{"formula": "MoBr₂(a) + H(a) → MoBr(a) + HBr(a) on tetragonal MoSi₂(112) (Si-terminated)", "xc": "RPBE//rev-vdW-DF2", "remark": "this method puts whole depositions too far uphill", "reaction energy with each species adsorbed separately [eV]": 1.59}
{"formula": "clean Ru(0001)", "case": "reaction C2H5S* + H2O → EtSH + OH* at a full inhibitor layer of ethanethiol (bound by EtSH → C2H5S* + ½ H2; 6.3 per nm²), cell footprint 1.57 nm²", "xc": "RPBE//r²SCAN+rVV10", "remark": "r2SCAN+rVV10 missed its lab check on layers' densities and losses", "reaction energy to the adsorbed products, relative to the separated reactants [eV]": 1.72, "overall energy change of reaction from isolated reactants to isolated products [eV]": 0.09, "energy cost of desorbing the volatile by-product [eV]": -1.64}
{"formula": "the reaction cyclo[CH(SiI)CHCHCHCH]* → (Cp)* + SiI* on Si-terminated C54-TiSi2(111)", "xc": "RPBE//rev-vdW-DF2", "remark": "not checked against measurements; the surface itself rearranges", "reaction energy with each species adsorbed separately [eV]": -0.08}
{"formula": "the reaction BCl* + H* → HCl* + B* on Rh(111)", "xc": "optB88-vdW//rev-vdW-DF2", "remark": "not checked against measurements", "reaction energy with each species adsorbed separately [eV]": 1.74}
{"formula": "CH* → C* + H* on Mo(321)", "xc": "r²SCAN+rVV10//rev-vdW-DF2", "remark": "not checked against measurements", "reaction energy with each species adsorbed separately [eV]": -0.26}
{"formula": "surface reaction Ti(CH₃)₂(ads) + H(ads) → Ti(CH₃)(ads) + CH₄(ads) on N/Ti-terminated TiN(100)", "xc": "RPBE//rev-vdW-DF2", "remark": "this method puts whole depositions too far uphill", "reaction energy with each species adsorbed separately [eV]": 0.12}
{"formula": "(2×1)-reconstructed Si(100) carrying one Cl on every dimer atom", "case": "etch step (*Si)2SiCl2 → the surface without it + SiCl2(g) (SiCl2 leaving; once the site has reacted with 1 HCl), simulation cell with a 1.18 nm² cross-section parallel to the surface", "xc": "r²SCAN+rVV10", "remark": "this method missed its lab check on desorption; includes the strain of a crowded layer", "overall reaction energy to the desorbed products [eV]": 2.86, "energy of the desorbed gaseous product relative to its adsorbed state [eV]": 0.59}
{"formula": "methylated amorphous SiO₂ with 2.8 × 10¹⁴ Si-CH₃/cm² and 1.4 × 10¹⁴ OH/cm² (SiOCH model)", "case": "reaction O-H* + Ru(cymene)(chd) → O-Ru(chd)(cymene·H)* (Ru(cymene)(chd) = (1,3-cyclohexadiene)(p-cymene)ruthenium) at a full inhibitor layer of bis(dimethylamino)dimethylsilane (bound by SiMe2(NMe2)2 + H* → SiC4H12N* + C2H7N; 0.7 per nm²), cell footprint 1.45 nm²", "xc": "HSE06-D3(BJ)//r²SCAN+rVV10", "remark": "not checked against measurements; one patch of a glass that a learned potential made; the slab may have a lower form", "reaction energy to the adsorbed products, relative to the separated reactants [eV]": 0.34}
{"formula": "(100)-oriented Si₀.₅Ge₀.₅ with a 2×1 surface whose dimer atoms each carry one Cl", "case": "etch step (*Ge)2(*GeCl)SiCl → the surface without it + SiCl2(g) (SiCl2 leaving, with its neighbour's Cl), at the Si that starts bonded to Cl at 2.04, Ge at 2.38, Ge at 2.39 and Ge at 2.46 Å, whose 2.39 Å bond breaks, whose 2.38 Å bond breaks, whose 2.46 Å bond breaks, 1.22 nm² cell", "xc": "HSE06-D3(BJ)//r²SCAN+rVV10", "remark": "r2SCAN+rVV10 missed its lab check on desorption; for the first to leave a perfect terrace; one random arrangement of the alloy", "energy of reaction to form the isolated products [eV]": 4.43, "energy required to desorb the volatile reaction product [eV]": 0.91}
{"formula": "AlO* → Al* + O* on Al-terminated RuAl(100)", "xc": "optB88-vdW//rev-vdW-DF2", "remark": "this method puts whole depositions too far uphill", "reaction energy with each species adsorbed separately [eV]": 0.85}
{"formula": "dissociation of adsorbed AlBrI into AlBr* and I* on Al-terminated Al₃Ti(110)", "xc": "RPBE//rev-vdW-DF2", "remark": "this method puts whole depositions too far uphill", "reaction energy with each species adsorbed separately [eV]": 0.18}
{"formula": "clean W(110)", "case": "reaction [S]* + HfCp2Cl2 → Cl* + [S]Hf(C5H5)2Cl* (HfCp2Cl2 = dichlorobis(cyclopentadienyl)hafnium) at a full inhibitor layer of butanethiol (bound by BuSH → C4H9* + S* + ½ H2; 2.7 per nm²), cell footprint 1.48 nm²", "xc": "r²SCAN+rVV10", "remark": "not checked against measurements; the separated products may be too high", "overall energy change of reaction from isolated reactants to isolated products [eV]": 4.07}